[r²SCAN] aluminum nitride AlN, Al-site Ge adjacent to Al-site Ti, charge state -2 (remark: such values missed their lab check): N 1s initial-state CLS (binding-energy scale, perfect-crystal reference) of one atom at a distance of 2.0 Å from the defect centre = -2.13 eV, N 1s initial-state CLS (binding-energy scale, perfect-crystal reference) of one atom at a distance of 2.2 Å from the defect centre = -0.91 eV, initial-state N 1s BE shift vs. the perfect crystal (avg. of 2 atoms, 2.6 Å from defect center) = -1.21 eV, initial-state N 1s BE shift vs. the perfect crystal (avg. of 2 atoms, 3.0 Å from defect center) = -0.73 eV, N 1s initial-state CLS (binding-energy scale, perfect-crystal reference) of one atom at a distance of 3.5 Å from the defect centre = -1.68 eV, initial-state N 1s BE shift vs. the perfect crystal (avg. of 2 atoms, 4.2 Å from defect center) = -1.33 eV
[r²SCAN] h-BN (space group P63/mmc), B-site Be, at the experimental lattice parameters, charge state -1 (remark: such values missed their lab check): initial-state N 1s BE shift vs. the perfect crystal (avg. of 3 atoms, 1.6 Å from defect center) = -2.52 eV, initial-state N 1s BE shift vs. the perfect crystal (avg. of 3 atoms, 2.9 Å from defect center) = -1.06 eV, initial-state N 1s BE shift vs. the perfect crystal (avg. of 2 atoms, 3.3 Å from defect center) = -0.57 eV
[r²SCAN] gallium nitride GaN, Ga-site Ge adjacent to Ga-site Li, charge state -1 (remark: such values missed their lab check): N 1s initial-state CLS (binding-energy scale, perfect-crystal reference) of one atom at a distance of 1.2 Å from the defect centre = -0.79 eV, N 1s initial-state CLS (binding-energy scale, perfect-crystal reference) of one atom at a distance of 2.1 Å from the defect centre = 0.12 eV, initial-state N 1s BE shift vs. the perfect crystal (avg. of 2 atoms, 2.6 Å from defect center) = -1.48 eV, initial-state N 1s BE shift vs. the perfect crystal (avg. of 2 atoms, 3.1 Å from defect center) = 0.25 eV, N 1s initial-state CLS (binding-energy scale, perfect-crystal reference) of one atom at a distance of 3.4 Å from the defect centre = -1.49 eV